Calculated properties

Compound	Space group	System	Functional	Remark	Result
rhombohedral GaS	R-3m, No. 166	S-site vanadium, 7.14% V substitution	r²SCAN+D3(BJ)-ATM	-	net magnetic moment of the simulation cell (spin only) 5 μ_B; maximum local spin moment 3.233 μ_B
monoclinic Na2MnSiO4	Pc, No. 7	neutral missing Na atom (V_Na) (site 2 of 2), 32-atom host supercell	r²SCAN+rVV10	-	net magnetic moment of the simulation cell (spin only) 19 μ_B; maximum local spin moment 4.091 μ_B
tetragonal AgInS2	-	In-site Ti (Ti_In), 1 in every 10 substituted	PBEsol+SOC	doubtful: the moment doesn't fit the electron count, so bands are partly filled on this k-mesh	net magnetic moment of the simulation cell (spin only) 0.750 μ_B; maximum local spin moment 0.572 μ_B; maximum magnitude of the site-projected orbital moment 0.023 μ_B
Zn2BiVO6	P-1	P substituting for O (site 1 of 6), 1 in 24	r²SCAN+D3(BJ)-ATM	-	net magnetic moment of the simulation cell (spin only) 1 μ_B; maximum local spin moment 0.380 μ_B
hexagonal Cd3SSe2	P63mc, No. 186	neutral interstitial Cd (Cd_i), 48-atom host supercell	PBEsol	doubtful	net magnetic moment of the simulation cell (spin only) 0.211 μ_B; maximum local spin moment 0.055 μ_B
orthorhombic MgZnSiO4	Pmc21, No. 26	neutral missing Si atom (V_Si), 28-atom host supercell	r²SCAN+D3(BJ)	-	net magnetic moment of the simulation cell (spin only) 4 μ_B; maximum local spin moment 0.690 μ_B
monoclinic Rb2TlInO4	P2/m, No. 10	neutral missing Rb atom (V_Rb) (site 2 of 2), 32-atom host supercell	r²SCAN	-	net magnetic moment of the simulation cell (spin only) 0.998 μ_B; maximum local spin moment 0.081 μ_B
rutile TiO2	P42/mnm	Li substituting for Ti, 1 in 16	LDA+U	doubtful: the moment doesn't fit the electron count, so bands are partly filled on this k-mesh	net magnetic moment of the simulation cell (spin only) 0.612 μ_B; maximum local spin moment 0.054 μ_B
trigonal Ga6PSb5	P3m1, No. 156	neutral missing Sb atom (V_Sb) (site 1 of 5), 36-atom host supercell	PBEsol	doubtful	net magnetic moment of the simulation cell (spin only) 0.321 μ_B; maximum local spin moment 0.034 μ_B
monoclinic K2HgSeTe	P21/m, No. 11	Se-site Sb (Sb_Se), 1 in every 6 substituted	r²SCAN+rVV10	-	net magnetic moment of the simulation cell (spin only) 1 μ_B; maximum local spin moment 0.363 μ_B
monoclinic Mg2C3	P21/c, No. 14	C-site F (F_C) (2-fold site), 1 in every 18 substituted	PBEsol	-	net magnetic moment of the simulation cell (spin only) 0.998 μ_B; maximum local spin moment 0.196 μ_B
monoclinic K3CaHP2O8	C2/m, No. 12	neutral missing Ca atom (V_Ca), 60-atom host supercell	r²SCAN+rVV10	-	net magnetic moment of the simulation cell (spin only) 2 μ_B; maximum local spin moment 0.208 μ_B
orthorhombic ordered In0.75Al0.25N	Amm2, No. 38	neutral missing In atom (V_In) (site 2 of 2), 32-atom host supercell	HLE17	-	net magnetic moment of the simulation cell (spin only) 3.002 μ_B; maximum local spin moment 0.658 μ_B
triclinic Mg2CdZn2Te5	P1, No. 1	Zn-site In (In_Zn) (site 1 of 2), 1 in every 6 substituted	PBEsol	doubtful	net magnetic moment of the simulation cell (spin only) 0.106 μ_B; maximum local spin moment 0.023 μ_B
B-Ta2O5	-	neutral interstitial H (H_i), 28-atom host supercell	optB86b-vdW	doubtful: the moment doesn't fit the electron count, so bands are partly filled on this k-mesh	net magnetic moment of the simulation cell (spin only) 0.778 μ_B; maximum local spin moment 0.240 μ_B
Rb2CrF5	P4/mmm	S substituting for F (2-fold site), 1 in 20	r²SCAN	-	net magnetic moment of the simulation cell (spin only) 1 μ_B; maximum local spin moment 2.513 μ_B